Calculated properties

Bi5Te4Se2Cl2 in R-3m | r2SCAN+rVV10 | volume: 32.5 Å³/atom
(010) InSc4SrON2 surface in Cmcm | DFT (r2SCAN) | work function: 1.89 eV
CuPt-type In0.5Ga0.5P | r2SCAN+rVV10 | net moment: 0.00 μB/atom
(010) WNa5SbSe8 surface in Pnc2 | r2SCAN+rVV10 | surface energy: 0.32 J/m2
BiSr2LiSe in P6_3/mmc | DFT (r2SCAN) | computed least direct gap: 1.59 eV
Na2SbOF5 in Pmn2_1 | hybrid DFT (HSE06) | computed least direct gap: 4.73 eV | computed band gap with spin-orbit coupling: 4.74 eV
SrNiO3 (strontium nickelate) in P6_322 | r2SCAN+U | net moment: 0.00 μB/atom
CdInO(OH)2F in Cm, (201) surface | r2SCAN+rVV10 (remark: may be polar) | surface energy: 0.75 J/m2
Ta3W12MoN24 in P-31m | DFT (PBEsol) | volume: 10.9 Å³/atom
Sc39SrO5N35 in P4/m | DFT (r2SCAN) | volume: 11.4 Å³/atom
TlTa7Te2 in P4/mmm | r2SCAN+rVV10 | energy of formation: -0.12 eV/atom
AlLiGe2N4 in Pc | DFT (r2SCAN) | shear modulus: 106 GPa | Young's modulus: 262 GPa
BaAcSiO3N in P21/c, (111) surface | DFT (r2SCAN) | surface energy: 1.11 J/m2
Os5Ti3Ge2 in R-3m | DFT (r2SCAN) | computed band gap: 0.33 eV
AuPdY2 in Fm-3m | DFT (r2SCAN) | energy of formation: -0.89 eV/atom
VCoO4 in P-1 | r2SCAN+U | volume: 9.1 Å³/atom